Simulation summary

1. amorphous InGaZnO4, O atom (bonded to 1 In, 1 Ga and 2 Zn; 2.80 Å from the defect) at an O vacancy holding two H (charge +2; as one H on metal and a hydroxyl; the missing O was bonded to 2 In, 1 Ga and 1 Zn; nearest metals In at 2.0 Å, Zn at 2.1 Å, Ga at 2.3 Å, In at 2.8 Å and Zn at 3.2 Å): LAK on r²SCAN geometries (remark: such values missed their lab check; a learned potential made the glass; the sign means little, as η is near 1) quadrupole coupling C_Q of ¹⁷O -2.17 MHz